Computed values

According to PBEsol+U, CdSe in Fm-3m, No. 225 has a DOS within ~0.4 eV of E_F of 0.336 states/eV per atom.
At the r²SCAN+SOC level, a neutral indium antisite on the lanthanum site (InLa) in In8IrLa2 in P4/mmm, No. 123 (33-site supercell) shows a DOS within ~0.4 eV of E_F of 0.409 states/eV per atom.